First-principles data

PBEsol run on H4MnO2BrCl (Cm) (remark: not the ground state) finished: hole effective mass m_h* harmonically averaged over directions = 1.753 m0, largest local magnetic moment (spin contribution) = 4.346 Bohr magnetons, E_mix (ref. H4MnO2Cl2 and H4MnO2Br2, both C2/m) = 2.956 meV/atom
LDA run on GaAs (gallium monoarsenide) finished: hole effective mass m_h* harmonically averaged over directions = 0.068 m0 [measured: hole mass = 0.47 m_e (averaged mass)]
r2SCAN+rVV10 run on SnBiSbTe4 (C2/m), freestanding sheet, 2L finished: hole effective mass m_h* harmonically averaged over directions = 0.291 m0
r²SCAN run on post-perovskite sodium magnesium trifluoride finished: hole effective mass m_h* harmonically averaged over directions = 2.233 m0
MS2 run on ScGe2SbS5 (P3m1) finished: hole effective mass m_h* harmonically averaged over directions = 0.947 m0
PBEsol run on K2Na4MnCl8 (I4/mmm) (remark: doubtful) finished: hole effective mass m_h* harmonically averaged over directions = 5.518 m0
PBEsol run on Mg2Zn2SnSiO8 (Imm2) (remark: doubtful: two programs disagree under PBEsol) finished: hole effective mass m_h* harmonically averaged over directions = 2.153 m0
PBEsol run on Sc2InAl2N5 (C2/m) finished: hole effective mass m_h* harmonically averaged over directions = 0.597 m0, Hill shear modulus = 140.0 GPa, Hill-averaged Young's modulus = 343.5 GPa, Poisson's ratio (Hill) = 0.227, longitudinal sound velocity v_l (polycrystalline) = 8.681 km s⁻¹
r2SCAN+rVV10 run on HfTiSi2O8 (Imm2) finished: hole effective mass m_h* harmonically averaged over directions = 1.663 m0
PBEsol run on InGaAl2Sb4 (Pm) (remark: doubtful: the gap is so narrow that the bands may be inverted) finished: hole effective mass m_h* harmonically averaged over directions = 0.082 m0
PBEsol run on HfSn3S4Se4, freestanding sheet finished: hole effective mass m_h* harmonically averaged over directions = 0.410 m0, E_mix (reference: HfSSe and SnSSe sheets of the same type) = 41.15 meV/atom
PBE run on WMoS4 (Cm), freestanding sheet, 2L finished: hole effective mass m_h* harmonically averaged over directions = 0.973 m0
PBE run on MgTe (F-43m) finished: hole effective mass m_h* harmonically averaged over directions = 0.417 m0, highest Γ-point phonon frequency of the simulation cell = 274.6 cm^-1
rev-vdW-DF2 run on MoSSe (Cm), freestanding sheet, 2L finished: hole effective mass m_h* harmonically averaged over directions = 1.436 m0
PBE run on K3TaSb2O9 (Cmmm) (remark: doubtful) finished: hole effective mass m_h* harmonically averaged over directions = 1.256 m0
r2SCAN+D3(BJ) run on CdMgZn2Se4 (P-42m) finished: hole effective mass m_h* harmonically averaged over directions = 0.340 m0